{"formula": "ordered BaSe0.5S0.5", "sg": "Pmmn", "case": "T/K = 600", "xc": "r²SCAN+rVV10", "a-axis phonon thermal conductivity κph [W m-1 K-1]": 2.6, "κph ∥ b [W m-1 K-1]": 2.7, "c-axis phonon thermal conductivity kph [W m-1 K-1]": 2.4}
{"formula": "Mg3TiO2(BO3)2", "sg": "Pmc21", "case": "electrons", "xc": "HSE06 + spin-orbit coupling", "peak relaxation-time-normalized power factor at 300 K [×10¹⁰ W/(m K² s)]": 7.2, "peak relaxation-time-normalized power factor at 600 K [×10¹⁰ W/(m K² s)]": 7.7, "peak relaxation-time-normalized power factor at 900 K [×10¹⁰ W/(m K² s)]": 7.1}
{"formula": "tetragonal AgO", "xc": "r²SCAN + spin-orbit coupling", "remark": "The undoped crystal's own electrons and holes change the coefficient by 10 μV/K or more up to 10¹⁹ per cm³ at 300 K, up to 10²⁰ at 600 K and up to 10²¹ at 900 K, and the second set's often at heavier doping and lower temperature too. Those values, of which some even have their sign reversed, hang on the gap, and on giving electrons and holes the same relaxation time. r2SCAN usually makes a gap too narrow. HSE06 gives these bands a gap of 0.89 eV", "ni at 300 K [cm⁻³]": 2e+18, "ni at 600 K [cm⁻³]": 4.8e+19, "ni at 900 K [cm⁻³]": 1.7e+20}
{"formula": "Ga2Mg2SeS4", "sg": "P-3m1", "xc": "r²SCAN+rVV10 and r²SCAN", "wavenumber of the most intense infrared band [cm⁻¹]": 268, "intensity of the strongest infrared line [km/mol]": 1475, "summed IR intensity ΣI_IR [km/mol]": 3231, "highest infrared-active longitudinal optical mode frequency [cm⁻¹]": 463}
{"formula": "NaBr·2H2O", "sg": "P21/c", "xc": "r²SCAN+rVV10", "√⟨u²⟩ per Cartesian component for Na at 298 K [Å]": 0.174, "√⟨u²⟩ per Cartesian component for O at 298 K [Å]": 0.182, "√⟨u²⟩ per Cartesian component for H at 298 K [Å]": 0.238, "√⟨u²⟩ per Cartesian component for Br at 298 K [Å]": 0.174}
{"formula": "scheelite-type MoCaO4", "case": "T/K = 300", "xc": "r²SCAN", "50% quantile of the κL-weighted phonon frequency distribution [cm⁻¹]": 70, "90% quantile of the κL-weighted phonon frequency distribution [cm⁻¹]": 285}
{"formula": "Cu3V2O8", "sg": "P21/c", "xc": "r²SCAN", "mean force-constant self-term for Cu [N/m]": 208, "mean force-constant self-term for V [N/m]": 712, "mean force-constant self-term for O [N/m]": 237}
{"formula": "Eu2(CN2)Cl2", "sg": "C2/m", "case": "at 600 K", "xc": "r²SCAN", "third-order force as a percentage of the second-order force for classical thermal displacements": 25, "four-phonon share of heat-carrying phonon scattering in per cent": 17, "percentage contribution of tunneling to thermal conductivity": 10}
{"formula": "ZnNdAsO", "sg": "P4/nmm", "case": "T/K = 600", "xc": "r²SCAN", "median speed of the phonons responsible for heat conduction along the easiest heat-flow direction [km/s]": 1.9, "median heat-carrier lifetime in the most thermally conductive direction [ps]": 3.3}
{"formula": "CaBa2O3", "sg": "P-3m1", "case": "negative charge carriers (e⁻)", "xc": "r²SCAN + spin-orbit coupling", "S (900 K, doping 1e+18 cm⁻³) [μV/K]": -665, "S (900 K, doping 1e+19 cm⁻³) [μV/K]": -467, "S (900 K, doping 1e+20 cm⁻³) [μV/K]": -272, "S (900 K, doping 1e+21 cm⁻³) [μV/K]": -102}
{"formula": "Pt2PdFeO6", "sg": "Cmmm", "xc": "r²SCAN+U", "√⟨u²⟩ per Cartesian component for Fe at 0 K [Å]": 0.044, "√⟨u²⟩ per Cartesian component for Pd at 0 K [Å]": 0.030, "√⟨u²⟩ per Cartesian component for Pt at 0 K [Å]": 0.024, "√⟨u²⟩ per Cartesian component for O at 0 K [Å]": 0.049}
{"formula": "MoCoTeO6", "sg": "P21212", "xc": "r²SCAN+U+rVV10 and HSE06", "stiffness coefficient c44 [GPa]": 18.7, "stiffness coefficient c55 [GPa]": 25.9, "stiffness coefficient c66 [GPa]": 53.0}
{"formula": "SrMg14NiO16", "sg": "P4/mmm", "xc": "r²SCAN+U", "remark": "without LO-TO splitting", "highest optical phonon frequency at Γ [cm⁻¹]": 720}
{"formula": "BiTeO4", "sg": "C2", "xc": "r²SCAN", "frequency of the strongest Raman-active phonon [cm⁻¹]": 153, "area % of the strongest Raman peak": 8, "scattering efficiency of the most intense Raman band [×10⁻⁹ per cm per sr]": 290, "total Raman scattering efficiency S [×10⁻⁹ per cm per sr]": 3600, "average electronic dielectric constant": 5.31}
{"formula": "Sn5O25P6", "sg": "R-3", "xc": "r²SCAN", "wavenumber of the most intense infrared band [cm⁻¹]": 947, "intensity of the strongest infrared line [km/mol]": 6168, "summed IR intensity ΣI_IR [km/mol]": 27243, "highest infrared-active longitudinal optical mode frequency [cm⁻¹]": 1245}
{"formula": "Ag2MgSnSe4", "sg": "I-4", "xc": "r²SCAN and r²SCAN+rVV10", "highest infrared-active longitudinal optical mode frequency [cm⁻¹]": 298}
{"formula": "PbSO3", "sg": "P21/m", "xc": "r²SCAN", "√⟨u²⟩ per Cartesian component for Pb at 298 K [Å]": 0.123, "√⟨u²⟩ per Cartesian component for S at 298 K [Å]": 0.097, "√⟨u²⟩ per Cartesian component for O at 298 K [Å]": 0.127}
{"formula": "rhombohedral alite (Ca3SiO5)", "xc": "r²SCAN", "constant-volume specific heat capacity at 298 K [kJ/(kg K)]": 0.735}
{"formula": "CuLa3SiSe7", "sg": "P63", "xc": "r²SCAN and r²SCAN+rVV10", "n (E ⊥ c)": 2.772, "refractive index nc (E ∥ c)": 2.711}
{"formula": "SrRh2Se4O12", "sg": "P2/m", "case": "T/K = 600", "xc": "r²SCAN", "a-axis phonon thermal conductivity κph [W m-1 K-1]": 2.2, "κph ∥ b [W m-1 K-1]": 3.1, "c-axis phonon thermal conductivity kph [W m-1 K-1]": 2.1}
{"formula": "BeSnAsP", "sg": "I212121", "xc": "r²SCAN", "frequency of the highest phonon mode [cm⁻¹]": 559, "highest zone-center longitudinal optical phonon frequency [cm⁻¹]": 559, "phonon band center [cm⁻¹]": 270, "ΘD from the first moment of the phonon DOS [K]": 518, "largest phonon DOS gap [cm⁻¹]": 114, "phonon zero-point energy EZP [meV per atom]": 50.2}
{"formula": "RhY6O12", "sg": "R-3", "case": "T/K = 600", "xc": "r²SCAN", "a-axis phonon thermal conductivity κph [W m-1 K-1]": 2.2, "κph ∥ b [W m-1 K-1]": 2.2, "c-axis phonon thermal conductivity kph [W m-1 K-1]": 2.6}
{"formula": "BiCaO3", "sg": "R3", "xc": "HSE06", "high-frequency dielectric constant": 5.36, "real part of the refractive index": 2.32, "double refraction": 0.007, "reflectivity below the band gap": 0.158, "electronic dipole polarizability [Å³ per formula unit]": 10.6}
{"formula": "cubic perovskite CdCsF3", "sg": "Pm-3m", "xc": "r²SCAN", "theoretical min. direct gap [eV]": 5.36}